Simulation summary

Compound, Symmetry, Case, Theory, Result
(110)-oriented Mo3Nb2Ta surface, "P4/mmm, no. 123", 9.0 Å film, r²SCAN+SOC, density of states within about 0.2 eV of the Fermi energy 0.845 states/eV per atom
CdSnGe2O6, C2/c, "(010) surface, 10.0 Å film", DFT-PBEsol, electron affinity (EA) 4.05 eV